Simulation summary

| Compound | System | Method | Remark | Result |
|---|---|---|---|---|
| the reaction CH2CHCC* → CHCHCC* + H* on Mo/N-terminated β-Mo2N(001) | - | optB88-vdW//rev-vdW-DF2 | not checked against measurements; the program warned about an electronic state | reaction energy relative to isolated adsorbed species, without coadsorbate interactions 0.09 eV |
| H-covered silicon (001) surface with 2×1 periodicity, apart from the reaction site, containing one subsurface As atom just under the reaction site | reaction Cl* + H* → HCl(g) (recombinative desorption) at neighbouring atoms of two dimers in one row (Si-Cl and Si-H), lateral cell area of 2.36 nm² | HSE06-D3(BJ)//r²SCAN+rVV10 | not checked against measurements; its electronic state is in doubt | reaction energy to the separated products 2.08 eV; reaction energy ΔE before by-product desorption, products adsorbed 1.79 eV |